First-principles data

ZrAl (space group Cmcm), 0.2 atomic percent excess aluminum; RPBE + transition-state theory with r2SCAN vibrations (remark: the same calculation in r2SCAN missed its lab check on diffusion in compounds; a lower path may exist); activation energy for net-transport (non-tracer) diffusion of whole formula units along the c axis at 300 °C 3.45 eV; log10 of the mass-transport (not tracer) diffusion coefficient of whole formula units in cm²/s at 100 °C along the c axis -48.9; log10 of the mass-transport (not tracer) diffusion coefficient of whole formula units in cm²/s at 300 °C along the c axis -33.0; log10 of the mass-transport (not tracer) diffusion coefficient of whole formula units in cm²/s at 400 °C along the c axis -28.4
RhAl (space group Pm-3m), stoichiometric composition; r2SCAN + transition-state theory with r2SCAN vibrations (remark: this method missed its lab check on diffusion in compounds; a lower path may exist); Ea(Df.u., 300 °C) for net transport of whole formula units, non-tracer 3.98 eV; lg(D/(cm²/s)) for net, non-tracer transport of entire formula units, T = 100 °C -55.7; lg(D/(cm²/s)) for net, non-tracer transport of entire formula units, T = 300 °C -36.9; lg(D/(cm²/s)) for net, non-tracer transport of entire formula units, T = 400 °C -31.7; Arrhenius prefactor of the formula-unit diffusivity for net mass transport, non-tracer 0.01 cm²/s; activation volume for net-transport (non-tracer) diffusion of whole formula units 1.33 atomic volumes
Ru2Al3 (space group I4/mmm), 0.2 atomic percent excess aluminum; PBEsol + transition-state theory with r2SCAN vibrations (remark: the same calculation in r2SCAN missed its lab check on diffusion in compounds; uses lower magnetic states in which it wasn't relaxed; a lower path may exist); Ea of the formula-unit net-transport diffusivity (not tracer) at 300 °C, ⊥ c 3.57 eV; log10 D of whole formula units (D in cm²/s, net transport, not tracer) at 100 °C, perpendicular to the c axis -49.7; log10 D of whole formula units (D in cm²/s, net transport, not tracer) at 300 °C, perpendicular to the c axis -33.4; log10 D of whole formula units (D in cm²/s, net transport, not tracer) at 400 °C, perpendicular to the c axis -28.7
Al5Mo (space group R-3c), 0.2 atomic percent excess aluminum; r2SCAN + transition-state theory with r2SCAN vibrations (remark: this method missed its lab check on diffusion in compounds; uses lower magnetic states in which it wasn't relaxed; a lower path may exist); Ea of the formula-unit net-transport diffusivity (not tracer) at 300 °C, ⊥ c 4.25 eV; log10 D of whole formula units (D in cm²/s, net transport, not tracer) at 100 °C, perpendicular to the c axis -59.5; log10 D of whole formula units (D in cm²/s, net transport, not tracer) at 300 °C, perpendicular to the c axis -39.5; log10 D of whole formula units (D in cm²/s, net transport, not tracer) at 400 °C, perpendicular to the c axis -33.9; in-plane (basal) D0 of the net-transport diffusivity of complete formula units, not tracer 0.009 cm²/s; ΔV* of the net-transport diffusivity of whole formula units (not tracer), in the basal plane 1.15 atomic volumes